[r²SCAN] Rh2ZnZr in Fm-3m: λ = 0.118, electron MFP at 300 K = 23.41 nm
[r²SCAN] AgPtSb in F-43m, on the lattice of CuPtSb (remark: doubtful): λ = 1.784, electron MFP at 300 K = 2.546 nm
[r²SCAN] Ag2InZr in F-43m: λ = 0.545, electron MFP at 300 K = 4.914 nm
[r²SCAN] LaRu in Pm-3m: λ = 0.583, electron MFP at 300 K = 4.836 nm
[r²SCAN] N2RuTiW2 in Imm2: λ = 0.369, electron MFP at 300 K = 4.146 nm
[r²SCAN] LaAuAl in C2/m: λ = 0.362, electron MFP at 300 K = 5.736 nm
[r²SCAN] PdPtRhZr in Pmmm: λ = 0.316, electron MFP at 300 K = 7.857 nm
[r²SCAN] CTi2 in Pnnm, on the lattice of Sc2C: λ = 0.724, electron MFP at 300 K = 1.662 nm
[r²SCAN] V4WZr in F-43m (remark: doubtful): λ = 1.030, electron MFP at 300 K = 1.232 nm
[r²SCAN] BaN2 in C2/c: λ = 0.283, electron MFP at 300 K = 9.453 nm
[r²SCAN] NbMo2 in Cmmm, on the lattice of WMo2: λ = 0.276, electron MFP at 300 K = 17.83 nm
[r²SCAN] PtV6Zn in Pm-3 (remark: doubtful): λ = 0.955, electron MFP at 300 K = 1.255 nm
[r²SCAN] HfMo3Nb2 in Cmmm, on the lattice of TaNb2Mo3: λ = 0.665, electron MFP at 300 K = 6.550 nm
[r²SCAN] AsIn2N in P3m1, +1.5% biaxial strain in the (10-10) plane (remark: doubtful): λ = 0.271, electron MFP at 300 K = 10.94 nm
[r²SCAN] Si6TaV2 in C222, on the lattice of TaNb2Si6: λ = 0.441, electron MFP at 300 K = 4.252 nm
[r²SCAN] Ta in Im-3m: λ = 1.016, electron MFP at 300 K = 3.371 nm [experimental value: electron–phonon coupling constant = 0.68 (tunnelling)]
[GGA-PBEsol] AuBa4 in Pm-3m (remark: doubtful): λ = 0.133, electron MFP at 300 K = 11.47 nm
[r²SCAN] AlLaNi4 in Cmmm: λ = 0.184, electron MFP at 300 K = 10.71 nm
[r²SCAN] PtPdGeSi in Pmn21: λ = 0.410, electron MFP at 300 K = 7.793 nm
[r²SCAN] FeB-type SiTi in Pnma: λ = 0.120, electron MFP at 300 K = 15.67 nm
[r²SCAN] HfNbSi in Ima2: λ = 0.383, electron MFP at 300 K = 5.180 nm
[r²SCAN] CInTi2 in P6_3/mmc, +1.2% biaxial strain in the (10-10) plane: λ = 0.137, electron MFP at 300 K = 17.36 nm
[r²SCAN] β-LiAl in Fd-3m, +2.25% biaxial strain in the (110) plane: λ = 0.252, electron MFP at 300 K = 13.26 nm
[r²SCAN] AgCuHfIn in F-43m (remark: doubtful: two programs disagree under PBEsol): λ = 0.347